Calculated properties

crystal  space group  theory  remark  E_f [eV per atom]
CaAu2Al  P63/mmc, No. 194  r2SCAN+rVV10  doubtful: it includes the strain energy of another functional's geometry  -0.7
Ba2TaNbO6  Fm-3m, No. 225  DFT (PBEsol)  -  -3.0
Nb5Mo3  P4/mmm, No. 123  optPBE-vdW  doubtful: it includes the strain energy of another functional's geometry  -0.1
Zr3VSe8  R-3m, No. 166  HSE06+D3(BJ)  doubtful: it includes the strain energy of another functional's geometry  -1.3